formula  case  theory  remark  reaction energy (from the separated reactants to the separated products) [eV]
amorphous HfO$_2$ surface bearing 6.7 OH groups per nm²  reaction [C4H9S]* + Y(MeCp)3 → MeCp* + [C4H9S]Y(MeCp)2 (Y(MeCp)3 = tris(methylcyclopentadienyl)yttrium) at a full inhibitor layer of butanethiol (bound by BuSH + OH* → C4H9S* + H2O; 3.3 per nm²), supercell area of 1.19 nm²  r2SCAN+rVV10  not checked against measurements; one patch of a glass that a learned potential made  1.12